Relaxed structures from a DFT study of B on C's site at the perfect 60° dislocation in C (Fd-3m)

They can include metastable forms and reference structures, such as a clean host or a free molecule. Learned potentials proposed many of the starting structures, and made any amorphous part.

The defect in the dipole's cell (BC575, charge -1), relaxed in r2SCAN:
576
Lattice="12.0139 -12.4428 -0.6618 14.2418 12.4428 0.4701 0 0 10.0687" pbc="T T T"
C 15.668 -0.228 -0.065
C 17.018 0.343 -0.078
C 12.979 -10.643 0.024
C 14.507 -10.136 0.042
C 10.179 -2.404 0.029
C 14.493 -2.339 0.021
C 11.556 -1.851 -0.01
C 15.916 -1.788 0.021
C 10.147 -10.103 0.058
C 10.25 -8.562 0.098
C 14.615 -8.584 0.074
C 11.709 -8.05 0.081
C 16.134 -8.088 0.107
C 11.745 -6.507 0.09
C 16.152 -6.504 0.112
C 8.885 -6.011 0.147
C 13.197 -5.985 0.081
C 8.873 -4.509 0.131
C 13.164 -4.431 0.064
C 17.616 -4.361 0.133
C 10.27 -3.951 0.08
C 14.604 -3.899 0.062
C 7.423 -2.122 0.141
C 7.452 -6.493 0.221
C 17.644 -5.973 0.152
C 19.117 -3.782 0.177
C 19.038 -2.152 0.161
C 7.207 -0.683 0.198
C 6.018 -4.046 0.327
C 20.826 -1.665 0.31
C 4.585 -4.474 0.395
C 6.043 -2.59 0.359
C 25.502 -0.262 0.43
C 21.179 -0.126 0.37
C 22.691 0.308 0.434
C 3.331 -1.868 0.522
C 22.93 1.859 0.543
C 3.571 -0.316 0.631
C 0.761 0.254 0.636
C 5.083 0.116 0.695
C 20.217 2.579 0.705
C 20.241 4.036 0.738
C 21.674 4.464 0.67
C 5.44 1.658 0.754
C 18.807 6.483 0.844
C 19.052 0.672 0.867
C 7.203 2.147 0.905
C 18.836 2.111 0.923
C 7.141 3.772 0.884
C 8.644 4.351 0.932
C 17.386 4.5 0.934
C 8.616 5.96 0.913
C 17.374 6.001 0.918
C 10.335 1.779 1.044
C 11.761 2.333 1.046
C 16.077 2.398 1.037
C 11.654 3.891 1.002
C 15.988 3.943 0.985
C 13.095 4.423 1.001
C 13.062 5.977 0.984
C 10.108 6.495 0.953
C 14.514 6.499 0.975
C 14.551 8.042 0.985
C 10.126 8.081 0.957
C 11.647 8.576 0.991
C 16.01 8.553 0.968
C 11.758 10.128 1.024
C 16.114 10.094 1.007
C 13.284 10.634 1.043
C 9.235 -0.342 1.145
C 10.587 0.221 1.131
C 14.701 1.843 1.075
C 13.516 -0.263 1.182
C 17.862 -0.113 1.21
C 14.907 0.283 1.165
C 10.812 -10.629 1.294
C 12.301 -10.117 1.294
C 12.412 -8.57 1.328
C 13.899 -8.058 1.334
C 13.93 -6.501 1.342
C 10.999 -4.454 1.339
C 15.371 -4.407 1.34
C 12.416 -3.919 1.314
C 12.312 -2.363 1.269
C 16.737 -2.281 1.322
C 9.448 -1.921 1.284
C 13.716 -1.825 1.253
C 18.222 -1.668 1.349
C 9.56 -8.037 1.377
C 9.593 -6.517 1.39
C 18.394 -6.505 1.437
C 11.025 -5.994 1.356
C 15.406 -5.981 1.356
C 8.167 -4.052 1.418
C 16.84 -3.855 1.361
C 8.131 -2.585 1.359
C 6.732 -6.005 1.522
C 6.738 -4.53 1.534
C 19.875 -4.318 1.471
C 21.408 -3.822 1.543
C 21.489 -2.248 1.576
C 23.089 -1.776 1.628
C 20.501 0.522 1.586
C 3.892 -3.943 1.691
C 3.961 -2.426 1.74
C 5.365 -2.014 1.702
C 23.328 -0.233 1.68
C 24.845 0.266 1.703
C 22.278 2.41 1.838
C 7.132 -0.624 1.898
C 5.663 -0.499 1.935
C 1.42 -0.276 1.886
C 2.943 0.224 1.911
C 20.85 1.996 1.872
C 22.36 3.93 1.89
C 3.176 1.766 1.961
C 4.771 2.237 2.009
C 4.852 3.813 2.04
C 6.383 4.308 2.109
C 19.525 4.51 2.054
C 19.527 5.989 2.065
C 7.866 6.495 2.145
C 8.039 1.679 2.227
C 18.163 2.49 2.239
C 9.421 3.849 2.22
C 18.11 4.004 2.179
C 10.888 4.401 2.242
C 15.256 4.448 2.243
C 10.853 5.974 2.225
C 15.232 5.986 2.226
C 12.33 6.493 2.241
C 16.663 6.511 2.191
C 12.361 8.05 2.249
C 16.696 8.027 2.204
C 8.342 0.148 2.303
C 12.538 1.816 2.331
C 16.828 1.899 2.306
C 9.521 2.281 2.26
C 13.942 2.356 2.315
C 13.84 3.911 2.268
C 13.85 8.561 2.255
C 13.963 10.109 2.289
C 15.453 10.62 2.29
C 11.348 -0.29 2.424
C 12.737 0.255 2.409
C 17.111 0.355 2.445
C 12.978 -10.642 2.541
C 14.498 -2.337 2.536
C 11.555 -1.852 2.512
C 15.932 -1.785 2.54
C 15.715 -0.228 2.462
C 10.144 -10.103 2.571
C 14.505 -10.134 2.559
C 10.249 -8.561 2.613
C 14.614 -8.583 2.591
C 11.709 -8.051 2.597
C 16.133 -8.087 2.624
C 11.745 -6.507 2.607
C 16.152 -6.504 2.629
C 13.197 -5.985 2.597
C 13.164 -4.43 2.581
C 10.27 -3.953 2.603
C 14.606 -3.898 2.579
C 10.18 -2.406 2.551
C 7.386 -2.044 2.571
C 7.45 -6.5 2.741
C 8.886 -6.017 2.673
C 17.644 -5.973 2.669
C 8.874 -4.518 2.659
C 17.615 -4.36 2.65
C 19.116 -3.781 2.695
C 19.055 -2.149 2.674
C 6.021 -4.027 2.838
C 20.789 -1.668 2.824
C 4.588 -4.465 2.909
C 6.041 -2.553 2.861
C 25.504 -0.262 2.947
C 21.077 -0.126 2.868
C 22.665 0.313 2.936
C 3.339 -1.869 3.046
C 22.921 1.859 3.054
C 3.597 -0.322 3.164
C 5.184 0.117 3.232
C 0.758 0.254 3.153
C 20.219 2.543 3.238
C 21.672 4.455 3.19
C 5.473 1.659 3.277
C 20.238 4.017 3.261
C 7.199 2.141 3.422
C 7.143 3.772 3.404
C 8.643 4.352 3.448
C 17.385 4.508 3.44
C 8.615 5.965 3.43
C 17.373 6.007 3.426
C 18.809 6.49 3.359
C 18.873 2.033 3.528
C 16.076 2.399 3.548
C 11.652 3.889 3.52
C 15.988 3.945 3.496
C 13.094 4.422 3.519
C 13.062 5.976 3.502
C 10.107 6.496 3.47
C 14.515 6.498 3.493
C 14.551 8.042 3.503
C 10.125 8.08 3.476
C 11.646 8.575 3.508
C 16.011 8.552 3.486
C 11.757 10.127 3.541
C 16.117 10.094 3.529
C 10.541 0.22 3.637
C 10.325 1.775 3.559
C 14.7 1.844 3.587
C 11.758 2.329 3.563
C 13.285 10.633 3.559
C 9.147 -0.363 3.654
C 13.518 -0.262 3.689
C 14.907 0.282 3.674
C 10.809 -10.629 3.81
C 12.3 -10.117 3.811
C 12.411 -8.57 3.845
C 12.418 -3.919 3.831
C 12.314 -2.363 3.784
C 16.735 -2.289 3.837
C 9.428 -1.907 3.793
C 13.717 -1.825 3.768
C 17.913 -0.156 3.794
C 13.899 -8.058 3.851
C 9.564 -8.036 3.896
C 9.596 -6.521 3.908
C 13.929 -6.502 3.859
C 11.027 -5.994 3.874
C 15.406 -5.982 3.874
C 11.002 -4.455 3.857
C 15.37 -4.409 3.857
C 8.148 -4.014 3.92
C 16.837 -3.858 3.88
C 8.095 -2.501 3.861
C 18.22 -1.691 3.866
C 18.394 -6.503 3.954
C 6.732 -5.999 4.035
C 6.734 -4.521 4.045
C 19.874 -4.315 3.992
C 21.407 -3.82 4.061
C 21.49 -2.244 4.092
C 23.087 -1.775 4.139
C 3.9 -3.94 4.21
C 5.409 -2.006 4.228
C 23.319 -0.233 4.189
C 24.842 0.267 4.214
C 20.596 0.489 4.166
C 19.126 0.613 4.202
C 3.982 -2.42 4.262
C 1.417 -0.275 4.397
C 2.933 0.224 4.419
C 20.894 2.003 4.397
C 22.299 2.416 4.36
C 22.367 3.933 4.408
C 5.76 -0.533 4.514
C 3.174 1.767 4.472
C 4.772 2.241 4.522
C 4.851 3.815 4.556
C 6.383 4.311 4.625
C 19.521 4.52 4.566
C 19.527 5.995 4.578
C 18.127 2.575 4.739
C 9.419 3.844 4.737
C 18.091 4.042 4.681
C 10.853 5.973 4.743
C 15.234 5.985 4.743
C 7.865 6.496 4.662
C 16.666 6.507 4.709
C 16.7 8.027 4.722
C 8.038 1.657 4.756
C 12.539 1.816 4.846
C 16.808 1.914 4.812
C 9.519 2.272 4.778
C 13.944 2.355 4.831
C 13.841 3.91 4.785
C 10.888 4.399 4.759
C 15.259 4.446 4.76
C 12.33 6.492 4.757
C 12.361 8.049 4.766
C 13.849 8.561 4.772
C 13.961 10.109 4.805
C 15.449 10.62 4.805
C 11.348 -0.291 4.934
C 8.395 0.105 4.891
C 12.74 0.255 4.918
C 11.556 -1.851 5.024
C 15.667 -0.228 4.965
C 17.018 0.341 4.951
C 12.979 -10.643 5.058
C 10.147 -10.103 5.093
C 14.507 -10.136 5.076
C 10.25 -8.562 5.132
C 14.615 -8.584 5.109
C 11.709 -8.051 5.115
C 16.134 -8.088 5.141
C 11.745 -6.507 5.125
C 16.152 -6.504 5.147
C 13.197 -5.985 5.115
C 13.164 -4.431 5.098
C 10.27 -3.951 5.115
C 14.604 -3.899 5.097
C 10.179 -2.404 5.063
C 14.493 -2.34 5.05
C 15.917 -1.788 5.053
C 8.885 -6.011 5.182
C 17.644 -5.973 5.187
C 8.873 -4.509 5.166
C 17.616 -4.361 5.17
C 19.115 -3.781 5.218
C 19.034 -2.15 5.186
C 7.423 -2.123 5.176
C 7.207 -0.683 5.232
C 7.452 -6.493 5.255
C 20.827 -1.665 5.349
C 4.585 -4.474 5.429
C 6.018 -4.046 5.361
C 6.043 -2.59 5.394
C 21.178 -0.126 5.407
C 25.502 -0.262 5.464
C 22.69 0.308 5.469
C 3.331 -1.868 5.557
C 22.93 1.859 5.577
C 3.571 -0.316 5.665
C 5.083 0.116 5.729
C 0.761 0.254 5.67
C 20.217 2.579 5.74
C 21.674 4.464 5.705
C 5.44 1.657 5.788
C 20.241 4.035 5.773
C 19.048 0.672 5.9
C 7.203 2.147 5.939
C 7.141 3.772 5.917
C 8.616 5.959 5.945
C 18.807 6.483 5.879
C 18.835 2.111 5.957
C 11.654 3.891 6.036
C 15.989 3.941 6.019
C 8.644 4.351 5.963
C 13.095 4.423 6.035
C 17.386 4.499 5.968
C 13.063 5.977 6.019
C 17.374 6.001 5.952
C 10.108 6.495 5.986
C 14.515 6.498 6.009
C 14.551 8.042 6.019
C 10.126 8.081 5.994
C 11.647 8.575 6.025
C 16.01 8.552 6.002
C 16.114 10.094 6.041
C 10.335 1.778 6.079
C 14.701 1.843 6.109
C 11.761 2.332 6.08
C 16.078 2.396 6.07
C 11.758 10.128 6.057
C 13.284 10.634 6.075
C 9.235 -0.342 6.18
C 13.517 -0.264 6.215
C 17.851 -0.112 6.228
C 10.588 0.221 6.165
C 14.908 0.283 6.199
C 10.813 -10.629 6.328
C 12.301 -10.117 6.329
C 12.417 -3.918 6.349
C 12.313 -2.363 6.302
C 16.737 -2.273 6.346
C 9.448 -1.921 6.319
C 13.718 -1.824 6.287
C 12.412 -8.57 6.362
C 13.899 -8.058 6.368
C 9.56 -8.037 6.412
C 9.593 -6.517 6.425
C 13.93 -6.501 6.376
C 11.026 -5.994 6.391
C 15.407 -5.981 6.391
C 11 -4.454 6.374
C 15.374 -4.406 6.374
C 16.843 -3.852 6.397
C 8.131 -2.585 6.394
C 18.194 -1.644 6.354
C 18.394 -6.507 6.471
C 19.876 -4.334 6.512
C 8.167 -4.052 6.452
C 6.732 -6.005 6.556
C 6.738 -4.53 6.568
C 21.409 -3.822 6.58
C 21.501 -2.243 6.617
C 20.503 0.521 6.624
C 3.892 -3.943 6.726
C 5.365 -2.014 6.737
C 23.091 -1.778 6.658
C 23.331 -0.233 6.715
C 24.845 0.266 6.736
C 3.961 -2.426 6.774
C 7.132 -0.624 6.933
C 1.42 -0.276 6.92
C 2.943 0.224 6.945
C 20.851 1.995 6.906
C 22.279 2.41 6.872
C 22.36 3.93 6.924
C 5.663 -0.499 6.969
C 3.175 1.766 6.995
C 4.771 2.237 7.043
C 4.851 3.812 7.074
C 6.382 4.308 7.143
C 19.525 4.51 7.088
C 19.527 5.988 7.099
C 18.11 4.003 7.214
C 7.869 6.49 7.174
C 16.663 6.511 7.225
C 16.696 8.027 7.238
C 8.342 0.148 7.337
C 8.039 1.679 7.261
C 16.828 1.897 7.341
C 9.521 2.281 7.294
C 13.943 2.355 7.349
C 18.163 2.489 7.273
C 9.421 3.849 7.254
C 13.84 3.91 7.302
C 10.889 4.401 7.276
C 15.257 4.446 7.277
C 10.854 5.974 7.26
C 15.232 5.985 7.26
C 12.33 6.493 7.274
C 12.361 8.05 7.283
C 13.85 8.561 7.289
C 13.962 10.109 7.323
C 15.452 10.62 7.324
C 12.738 0.254 7.444
C 12.538 1.816 7.365
C 11.556 -1.852 7.546
C 11.349 -0.29 7.459
C 15.715 -0.228 7.496
C 17.109 0.354 7.477
C 12.978 -10.642 7.575
C 10.145 -10.102 7.605
C 14.504 -10.135 7.593
C 10.25 -8.561 7.647
C 14.614 -8.584 7.626
C 11.71 -8.05 7.631
C 11.745 -6.506 7.641
C 13.197 -5.984 7.632
C 13.166 -4.43 7.615
C 10.27 -3.953 7.637
C 14.608 -3.897 7.614
C 10.181 -2.406 7.585
C 14.502 -2.335 7.571
C 7.386 -2.044 7.606
C 15.934 -1.783 7.573
C 16.132 -8.089 7.658
C 16.152 -6.507 7.664
C 8.886 -6.017 7.708
C 17.64 -5.976 7.703
C 8.874 -4.518 7.693
C 17.624 -4.369 7.686
C 19.123 -3.813 7.731
B 19.084 -2.133 7.707
C 7.45 -6.5 7.775
C 4.587 -4.465 7.943
C 6.021 -4.027 7.873
C 6.041 -2.553 7.896
C 20.807 -1.657 7.865
C 21.098 -0.126 7.905
C 25.504 -0.262 7.981
C 22.668 0.318 7.971
C 3.339 -1.869 8.08
C 22.925 1.861 8.088
C 3.596 -0.323 8.199
C 0.758 0.253 8.187
C 21.672 4.454 8.225
C 5.183 0.117 8.266
C 5.473 1.659 8.311
C 20.218 2.542 8.272
C 20.238 4.016 8.295
C 7.143 3.772 8.438
C 18.809 6.49 8.393
C 7.199 2.141 8.457
C 15.988 3.944 8.531
C 8.644 4.352 8.483
C 17.385 4.508 8.475
C 8.616 5.962 8.464
C 13.062 5.976 8.536
C 17.373 6.006 8.46
C 10.108 6.495 8.504
C 14.515 6.498 8.527
C 14.551 8.042 8.537
C 10.126 8.079 8.51
C 11.647 8.575 8.543
C 16.011 8.552 8.521
C 10.325 1.775 8.594
C 14.701 1.844 8.622
C 18.873 2.031 8.562
C 11.758 2.329 8.597
C 16.076 2.398 8.583
C 11.652 3.889 8.554
C 13.094 4.422 8.553
C 11.758 10.127 8.575
C 16.116 10.094 8.563
C 13.284 10.633 8.593
C 9.147 -0.363 8.689
C 13.519 -0.262 8.724
C 10.542 0.22 8.671
C 14.908 0.282 8.709
C 10.81 -10.629 8.844
C 12.3 -10.117 8.846
C 12.315 -2.363 8.819
C 9.429 -1.907 8.827
C 13.719 -1.824 8.803
C 17.906 -0.158 8.845
C 12.411 -8.57 8.879
C 13.899 -8.058 8.885
C 9.564 -8.036 8.93
C 9.597 -6.52 8.943
C 13.93 -6.501 8.893
C 11.027 -5.994 8.908
C 15.406 -5.982 8.908
C 11.002 -4.455 8.891
C 15.373 -4.409 8.891
C 12.419 -3.919 8.866
C 16.841 -3.857 8.913
C 8.095 -2.501 8.895
C 16.737 -2.284 8.882
C 18.193 -1.674 8.933
C 18.394 -6.506 8.989
C 19.875 -4.33 9.02
C 8.149 -4.014 8.954
C 6.732 -5.999 9.069
C 6.734 -4.521 9.08
C 21.409 -3.82 9.093
C 21.504 -2.239 9.122
C 3.9 -3.94 9.244
C 23.089 -1.777 9.177
C 23.322 -0.232 9.224
C 24.842 0.267 9.249
C 20.599 0.487 9.198
C 19.126 0.61 9.235
C 3.982 -2.42 9.296
C 5.409 -2.006 9.262
C 1.417 -0.275 9.432
C 20.895 2.002 9.432
C 22.299 2.417 9.394
C 22.368 3.933 9.443
C 5.759 -0.533 9.548
C 2.933 0.224 9.454
C 3.174 1.767 9.506
C 4.772 2.241 9.557
C 4.851 3.814 9.59
C 19.521 4.52 9.6
C 19.527 5.995 9.612
C 18.092 4.042 9.716
C 6.382 4.31 9.66
C 7.869 6.492 9.701
C 16.666 6.507 9.743
C 8.038 1.657 9.79
C 9.519 2.273 9.813
C 18.127 2.574 9.774
C 9.419 3.845 9.772
C 13.841 3.91 9.819
C 10.888 4.399 9.794
C 15.259 4.446 9.795
C 10.853 5.973 9.777
C 15.233 5.985 9.778
C 12.33 6.493 9.792
C 12.361 8.049 9.8
C 16.7 8.027 9.756
C 13.849 8.561 9.806
C 13.961 10.109 9.84
C 15.449 10.62 9.84
C 8.395 0.105 9.925
C 12.539 1.816 9.881
C 16.807 1.915 9.852
C 13.944 2.355 9.865
C 11.348 -0.291 9.968
C 12.74 0.256 9.952
